First-principles data

crystal  symmetry  functional  result
C32H16Cl2N8Sn  P-1, no. 2  r²SCAN+rVV10  field gradient Vzz (Sn) 14.2 ×10²¹ V/m²; field gradient's asymmetry (Sn) 0.13; field gradient Vzz (Cl) 12.7 ×10²¹ V/m²; field gradient's asymmetry (Cl) 0.06; quadrupole coupling size (Cl) 25.2 MHz; highest NQR line (Cl) 12.6 MHz
CuAgZnGa  P4mm  DFT-r2SCAN  interband ε2 (0.5 eV) 34; interband ε2 (0.75 eV) 35; interband ε2 (1 eV) 29; interband ε2 (1.25 eV) 28; interband ε2 (1.5 eV) 27; interband ε2 (2 eV) 23
PoF4 (polonium(IV) fluoride)  I4_1/amd, no. 141  r²SCAN shifted to the HSE06 gap + SOC  onset of direct absorption at 1 per μm 4.62 eV; calculated onset above band gap 0.04 eV; onset of direct absorption at 10 per μm 4.87 eV; direct absorption at 589 nm 0.00 per μm; efficiency of an ideal solar cell 0.5 μm thick by direct absorption 0.0 %
ZnCo2Hf  P4/mmm, no. 123  DFT-r2SCAN  energy of formation -0.23 eV per atom
Ru5VSc2Si2  P4/mbm, no. 127  DFT-r2SCAN  mean Bader basin volume (Sc) 10.3 Å³; mean Bader basin volume (V) 9.9 Å³; mean Bader basin volume (Ru) 19.3 Å³; mean Bader basin volume (Si) 10.0 Å³
SnPt2Ni8  C2/m, no. 12  DFT-r2SCAN  electrons per atom (filled shells, Sn 5p) 3.1; band centre from the Fermi level (filled shells, Sn 5p) -4.65 eV
CuAu2Si  Imm2, no. 44  DFT-r2SCAN  colour CIELAB (L*) 83; colour CIELAB (a*) -1; colour CIELAB (b*) 2; colour CIELAB (C*) 2
Ti2(SO4)3 (dititanium trisulfate)  P-1, no. 2  DFT-HSE06  sizes of the largest moments within atomic spheres (Ti) 0.73 μB
La2FeZnC  P4/mmm  DFT-r2SCAN  elastic constant (C11) 154 GPa; elastic constant (C12) 34.8 GPa; elastic constant (C13) 27.2 GPa; elastic constant (C33) 203 GPa; elastic constant (C44) 30.7 GPa; elastic constant (C66) 18.1 GPa
Tl6SCl4  P4/mnc, no. 128  r²SCAN+rVV10  electrons per atom (filled shells, Tl 6s) 1.8; band centre from the valence band top (filled shells, Tl 6s) -4.34 eV; electrons per atom (filled shells, Tl 6p) 0.9; electrons per atom (filled shells, S 3p) 4.6; band centre from the valence band top (filled shells, S 3p) -1.99 eV; electrons per atom (filled shells, Cl 3p) 5.4
OsSe2Br12  C2/m, no. 12  r²SCAN+rVV10  electron density of states mass 7.9 m_e; effective density of conduction states at 300 K 5.5e+20 per cm³; distance to the next conduction band of its spin 0.00 eV; hole mass 7.8 m_e; hole density of states mass 5.5 m_e; effective density of valence states at 300 K 3.3e+20 per cm³
Ti3Pr2O8Cl2  Pbcn, no. 60  r²SCAN shifted to the HSE06 gap  refractive index at long wavelengths 2.07; electronic permittivity 4.28; refractive index at 589 nm 2.12; birefringence at long wavelengths 0.032; birefringence at 589 nm 0.038; Abbe number 30
Cr2Tl2AsS6  C2/m, no. 12  DFT-r2SCAN  hole mass (at 3° from the normal to the ab plane) 0.92 m_e; hole mass (along b) 1.1 m_e; hole mass (at 3° from a) 1.4 m_e
CaK2P2O6  C2/m, no. 12  DFT-r2SCAN  hole mass (at 11° from c) 0.77 m_e; hole mass (along b) 2.4 m_e; hole mass (at 11° from the normal to the bc plane) 3.4 m_e
GaAgFr2Cl6  Fm-3m, no. 225  r²SCAN+rVV10  mean electron mass 0.30 electron masses
In2Ir4LaGe4  I-42m, no. 121  DFT-r2SCAN  plasma frequency 2.32 eV; rms Fermi velocity 3.86 ×10⁵ m/s; resistivity times mean free path 35.9 ×10⁻¹⁶ Ω m²; lowest plasma frequency 1.43 eV; highest plasma frequency 2.65 eV; resistivity times mean free path along best axis 28.5 ×10⁻¹⁶ Ω m²